Calculated properties

Calculations on a sheet of ZrPt3SeS7 with DFT (PBE) (remark: doubtful: the cell and its end members may not have kept one structure) yield an enthalpy of mixing from the two-dimensional end members Pt₄SeS₇ and Zr₄SeS₇ of the same structure type of 60.48 meV per atom.